According to LAK on r2SCAN geometries, a Zn atom (bonded to 5 O and 1 H; to 5 O without the defect; 1.82 Å from the defect) at interstitial H (charge -1; as H on metal; nearest metals Zn at 1.6 Å, Zn at 1.8 Å, Ga at 3.0 Å, Zn at 3.4 Å and Zn at 3.4 Å) in amorphous InGaZnO4 (cooled at 3 K/ps) (remark: such values missed their lab check; a learned potential made the glass; usually not the lowest form at this charge; includes a lasting rearrangement of the glass) has a ⁶⁷Zn NMR quadrupolar coupling parameter C_Q of 11.7 MHz.
At the harmonic transition-state theory on optB88-vdW//rev-vdW-DF2 level, (CH₃)₃CNH₂(a) → CH₃C(CH₂)(CH₃)NH₂(a) + H(a) on TiN(100)-N/Ti (remark: the same calculation in rev-vdW-DF2 missed its lab check on barriers) shows a log10 of the rate constant of the forward reaction in s⁻¹ at 200 °C of -1.9, a log10 of the rate constant of the forward reaction in s⁻¹ at 300 °C of 0.5, a log10 of the rate constant of the forward reaction in s⁻¹ at 400 °C of 2.2, a lg(k_rev/s⁻¹) at 300 °C, site-normalised, unit coverages of 6.8 and a log10 of the reaction probability per incident gas molecule at 300 °C of -6.8.
At the r2SCAN+rVV10//rev-vdW-DF2 level, CH₃CCH(ads) → CH₂CCH(ads) + H(ads) on the W(110) surface (remark: not checked against measurements) shows a reaction energy at infinite separation of the adsorbed species of 0.03 eV.
According to HSE06 (relaxed in HSE06), an interstitial O2 molecule in amorphous In-Ga-Zn oxide (In:Ga:Zn = 2:1:1) (at a site beside a void where it rests at charge 0 as a triplet O2 molecule, with O bonded to In at 2.54 Å, In at 2.57 Å, and O bonded to no metal) (remark: a learned potential made the glass; not checked against measurements, and a related check on crystals missed; one site in one model) has a (1−/0) level's depth below the conduction band minimum of 0.98 eV.
At the r2SCAN+rVV10 level, Ti(NMe2)4 adsorbed on Si(111), with one CH3 on each top Si atom (non-dissociative adsorption, θ = 0.87 nm⁻²) shows a Q_Bader(adsorbate), net of 0.00 e and a vacuum level shift ΔE_vac due to adsorption of -0.05 eV.
At the HISS level, a regular Si-O bond near the interface of SiO2 on Si(001) (0.7 Å into the amorphous SiO2 from interface 1, total charge 0, reaction: among the atoms of Si-O + H2, a step that breaks H-H and forms Si-H and O-H) (remark: one path at one site in one model; not checked against measurements) shows a reaction energy ΔE_r (E_FS − E_IS) of 1.73 eV.
At the rev-vdW-DF2//r2SCAN+rVV10 level, the reaction F* + MoOCl4 → MoOFCl4* (bound by one of its O in the place of that F) on amorphous Al2O3 with 7.2 F per nm² (1.11 nm² cell) (remark: not checked against measurements; one patch of a glass that a learned potential made; the slab has a lower form) shows a reaction energy to the adsorbed products, relative to the separated reactants of -0.52 eV.
At the HISS level, interstitial O in amorphous In-Ga-Zn-O with an In:Ga:Zn atomic ratio of 1:4:1 (at a site where it rests at charge 0 as a peroxide ion, with O bonded to Ga at 1.92 Å, Ga at 1.95 Å, and O bonded to Ga at 2.03 Å, Zn at 2.06 Å, Fermi level at the conduction band minimum, against ½O2) (remark: a learned potential made the glass; not checked against measurements, and a related check on crystals missed; one site in one model) shows a ΔE_f (charge 0) of 0.66 eV and a ΔE_f (charge -2) of -2.09 eV.
At the scalar-relativistic r2SCAN level, an isolated pair of neutral Mg and Mn atoms (lowest electronic state found, relative to the separate atoms) (remark: not checked against measurements) shows a pair potential V(r) at r = 2.8 Å of -0.013 eV and a pair potential V(r) at r = 3 Å of -0.132 eV.
According to r2SCAN+rVV10, SF₆ on bare TiO₂ anatase (101) (non-dissociative adsorption, θ = 0.86 nm⁻²) has a Q_Bader(adsorbate), net of -0.01 e and a vacuum level shift ΔE_vac due to adsorption of -0.28 eV.
At the PBE0-D3(BJ) on r2SCAN+rVV10 geometries level, the reaction P-O + HF → P-F + H-O of one molecule with one P-O bond in P2O5-SiO2 glass with an atomic ratio Si:P of 8:1 (model composition Si₃₂P₄O₇₄) (a single 1.59 Å bond, picked for its low product energy, between the attacked P (bound to 4 O) and the leaving O (bound to 2 P, bond angle 132°)) (remark: barely checked against measurements; the glass is a bond-switching model; other bonds change too; probably about 0.2 eV too low, to judge by coupled cluster on molecules; the highest of 2 saddles; the H passes by way of another atom; a higher saddle may lie on the way) shows an energy of the activated complex relative to the free gas and the bare glass of 1.02 eV and a ΔE‡ relative to the molecule's lowest minimum beside the bond of 1.65 eV.
According to r²SCAN, Ca-Ti co-doped wurtzite AlN with 16.7% Ca and 16.7% Ti on the cation sites ((0001) film, -3% biaxial strain, one Al₃₂Ca₈Ti₈N₄₈ SQS) (remark: the same calculation in r2SCAN+rVV10 missed its lab check) has an ε_∞,⊥ of 5.13 and an ε∞ (E ∥ c) of 5.33.
According to PBEsol, the open step along [11-2] on the (111) surface of Rh (Fm-3m) (unreconstructed, one layer high, from the vicinal (354) surface with terraces 10.7 Å wide) has a drop in ledge energy per repeat length on geometry optimization of 152 meV, an additional missing neighbours per period along the step compared with the terraces (within 3.20 Å) of 4, a repeat distance along the step of 4.62 Å and a ledge height of 2.18 Å.
According to r2SCAN on HSE06 geometries, a substitutional N impurity at the O site neighboring a substitutional Ge impurity at the Si site in α-quartz silicon(IV) oxide (charge +1, spin 1, about C1 symmetry, nucleus: O with 1 Si at 1.63 Å and 1 Ge at 1.70 Å, 2.89 Å from the atom with the most spin) has an electric quadrupole interaction constant eQV_zz/h of O-17 of -6.90 MHz and a spin density integrated over the atom's Voronoi cell of 0.026 electrons.
At the HSE06 on r2SCAN+rVV10 geometries level, a free-standing (010) slab of polar orthorhombic (Pca21) HfO₂ with 6 cation layers (c is the polar axis, O adatoms bound as peroxide, 1 per 26 Å² on each surface) (remark: not checked against measurements; the k-mesh can miss a band edge) shows an electron affinity E_vac − E_C (bulk E_C, avg. of both faces) of 2.41 eV.
At the B2GP-PLYP-D3(BJ)//ωB97X-D3(BJ) level, the splitting of a free SeOBr molecule into neutral SeBr and O fragments (remark: not checked against measurements) shows a BDE at 0 K of 3.78 eV.